Gd–Ti co-doped polar o-phase Hf0.5Zr0.5O2 (Pca2_1) with Gd on 6.25% and Ti on 3.12% of cation sites, compensated by vacancies on 1.56% of O sites, fully relaxed Zr15Hf14Gd2TiO63 supercell, one special quasi-random structure by r2SCAN+rVV10 => mean bond length of Ti 1.988 Å
α-PbO2-type TiO2 with 4 P for Ti and 1 Ti vacancy in 16 formula units, most favorable arrangement found, P1 symmetry, no external stress by r2SCAN+rVV10 (remark: not checked against measurements; the α-PbO2-type cell is partly reconstructed; the α-PbO2-type cell's phonons weren't tested) => mean bond length of Ti 1.915 Å, effective coordination number of Ti 5, mean bond length of P 1.539 Å, effective coordination number of P 4